Computed values

Within BEEF-vdW on rescaled rev-vdW-DF2 geometries, Sb substituting for one Si atom in the top layer of Si/Ti-terminated TiSi(210) (lattice parameters b < c < a) (remark: the same calculation in rev-vdW-DF2 missed its lab check on pure metals) is found to have a substitution energy E_sub with SbH3 gas minus 3/2 H2 as the Sb reservoir and solid Si as the Si reservoir of -1.74 eV and a segregation energy relative to the equivalent site 5.0 Å below the surface (negative if this site is favored) of -2.41 eV.